Calculated properties

[optB88-vdW//rev-vdW-DF2] (CH₃)₃CNH₂(ads) on Ru(0001) at a preadsorbed TMM coverage of 2.9 nm⁻², 1.02 nm² cell, tmm: trimethylenemethane (remark: the same calculation in rev-vdW-DF2 missed its lab check on clean surfaces): E_ads (negative if bound) = -0.52 eV
[rev-vdW-DF2] CH₃CHCH₂ adsorbed on Ir(211) with a precoverage of 7.3 CO nm⁻², 1.09 nm² cell (remark: this method missed its lab check on clean surfaces; the layer rearranges into a higher form than its reference, and a lower one may exist; the layer has a lower arrangement that the search missed): E_ads (negative if bound) = -1.46 eV, ΔΔE_ads vs. clean surface (positive = weaker binding) = 0.54 eV
[RPBE//rev-vdW-DF2] AlCl₂F adsorbed on the ZrAl₃(110) surface, D0₂₃ structure, Al-terminated (remark: the same calculation in rev-vdW-DF2 missed its lab check): E_ads (negative if bound) = -1.55 eV, formation energy (reference phases: Al(s), HCl(g), HF(g), H₂(g)) = -4.65 eV
[RPBE//rev-vdW-DF2] adsorbed CH₃CH₂CH₃ on Rh(100) (remark: the same calculation in rev-vdW-DF2 missed its lab check): E_ads (negative if bound) = 0.28 eV, formation energy w.r.t. CH₄(g) + H₂(g) = 1.88 eV
[optB88-vdW//rev-vdW-DF2] NbF₅ on Si-terminated NbSi₂(101̄2) with a preadsorbed N(CH₃)₂ density of 3.3 × 10¹⁴ cm⁻², 1.53 nm² cell (remark: the same calculation in rev-vdW-DF2 missed its lab check on clean surfaces; the surface itself rearranges; an adsorbed state may be short-lived; the search may have missed a lower arrangement of the layer): E_ads (negative if bound) = -1.06 eV
[vdW-DF2] ruthenocene on a pristine RuAl(110) surface, coverage 1.00 per nm², intact (remark: the same calculation in r2SCAN+rVV10 missed its lab check; partly dissociated, with a bond stretched by over 18%; at best metastable, as a reacted form is lower in r2SCAN+rVV10): adsorption energy E_ads (negative = exothermic) = -0.02 eV
[ωB97M-V//r2SCAN+rVV10] hydroxylated monoclinic HfO₂(001) (7.6 bridging OH per nm²) with adsorbed Si₂H₆, coverage 0.95 per nm², intact (remark: not checked against measurements): adsorption energy E_ads (negative = exothermic) = -0.56 eV
[ωB97M-V//r2SCAN+rVV10] MeOH adsorbed on GaN(0001), with three Cl for every four top Ga atoms, coverage 0.95 per nm², intact (remark: not checked against measurements; the slab has an unscreened polarization field; at best metastable, as a reacted form is lower in r2SCAN+rVV10): adsorption energy E_ads (negative = exothermic) = -0.68 eV
[rev-vdW-DF2] atomic F on Al₃Ti(110), Al termination, precovered by 15.0 F per nm², 1.4 nm² cell (remark: this method missed its lab check on clean surfaces; the surface itself rearranges; the layer rearranges into a higher form than its reference, and a lower one may exist; an adsorbed state may be short-lived; the layer has a lower arrangement that the search missed; may include a further rebuilding of the surface): E_ads (negative if bound) = -5.23 eV, ΔΔE_ads vs. clean surface (positive = weaker binding) = 0.16 eV
[HSE06-D3//r2SCAN+rVV10] Hf(NMe2)4 adsorbed on β-Si3N4(10-10) with 4.5 NH2 and 4.5 NH per nm², coverage 0.76 per nm², intact (remark: not checked against measurements): adsorption energy E_ads (negative = exothermic) = -1.26 eV
[RPBE//rev-vdW-DF2] Ni(CH₂CHCH₂)₂ on nickel-terminated δ-Ni₂Si(100) (axes b < a < c) with a pre-existing hydrogen coverage of 7.6 atoms per nm², 1.05 nm² cell (remark: the same calculation in rev-vdW-DF2 missed its lab check on clean surfaces): E_ads (negative if bound) = -0.70 eV
[r2SCAN+rVV10] hydroxylated MgO(111) carrying 13.1 bridging OH per square nanometre, with adsorbed O₂, coverage 1.09 per nm², intact (remark: not checked against measurements; the gap nearly closes, so it's sensitive to the cell and method): adsorption energy E_ads (negative = exothermic) = -0.12 eV
[RPBE//rev-vdW-DF2] CH₃ adsorbed on Si-terminated IrSi(011) (axes b < a < c) precovered with 19.1 Ir per nm², 1.57 nm² cell (remark: the same calculation in rev-vdW-DF2 missed its lab check on clean surfaces; an adsorbed state may be short-lived): E_ads (negative if bound) = -2.23 eV, ΔΔE_ads vs. clean surface (positive = weaker binding) = 0.07 eV
[rev-vdW-DF2] CH₃ adsorbed on Mo(110) with a precoverage of 1.7 C₆H₆ nm⁻², 1.75 nm² cell (remark: this method missed its lab check on clean surfaces): E_ads (negative if bound) = -2.61 eV
[r2SCAN+rVV10] SiH3(NiPr2) adsorbed on bare In0.5Ga0.5As(110), coverage 0.69 per nm², intact (remark: this method missed its lab check; the alloy is an ordered stand-in): adsorption energy E_ads (negative = exothermic) = -0.83 eV
[RPBE//rev-vdW-DF2] Al(CH3CH(CH2)CH3)2(hfac) adsorbed on Al/Cu-terminated η2-CuAl(001) (axes b < c < a), hfac: hexafluoroacetylacetonate (remark: the same calculation in rev-vdW-DF2 missed its lab check): E_ads (negative if bound) = -0.56 eV, formation energy with Al(s), CH₄(g), H₂O(g), HF(g) and H₂(g) as reference species = 15.67 eV